Computed values

Q: What does r2SCAN+rVV10 give for Pt3 cluster on Pt(111) (minimum-energy piled-up or vertical arrangement) (remark: the program warned about an electronic state)?
A: The minimum Pt-Pt interatomic distance in the cluster is 2.46 Å, the shortest bond length to surface Pt is 2.55 Å, the total Bader charge of the cluster is -0.03 e, the sum of the Hirshfeld spin moments of the cluster atoms is 0.8 Bohr magnetons and the adhesion energy from a single-point free-cluster reference at the supported geometry (positive if bound) is 6.98 eV.